Calculated properties

| formula | space group | case | functional | result |
|---|---|---|---|---|
| sulvanite Cu3VS4 | P-43m, no. 215 | temperature: 300 | r²SCAN+rVV10 | maximum directional lattice thermal conductivity at 300 K from the Boltzmann transport equation with r2SCAN 10.75 W/(m·K); average LTC at 300 K excluding isotope scattering, from r2SCAN Boltzmann transport calculations 10.86 W/(m·K); four-phonon scattering fraction for heat-carrying modes at 300 K from the Boltzmann transport equation with r2SCAN 14.0 %; phonon mean-free-path at a normalised accumulated thermal conductivity of 0.5 at 300 K (Peierls–Boltzmann equation, r²SCAN) 172.6 nm; BTE-calculated LTC along the a axis at 300 K using r2SCAN 10.75 W/(m·K); lattice contribution to the thermal conductivity along b at 300 K (Boltzmann transport, r2SCAN meta-GGA) 10.75 W/(m·K) |
| CoBe8Ga | R3m, no. 160 | spin-orbit: if heavy | phonons alone in r²SCAN, at 300 K | intrinsic (phonon-limited) resistivity ρe-ph at T = 300 K (r²SCAN plus SOC correction, if any) 29.95 uOhm cm; electronic mean free path ℓ at T = 300 K from r²SCAN, with any spin–orbit coupling correction included 5.9 nm |
| WCo6Ga | Fm-3m | - | Meep, on r²SCAN | contrast of the reticle's dense line/space pattern 93.8 %; best focus (BF) difference between two pitches on the photomask 8.6 nm |
| Sc2Ti2MoIn | P4/mmm, no. 123 | (103) face | PBEsol | work function φ 4.11 eV |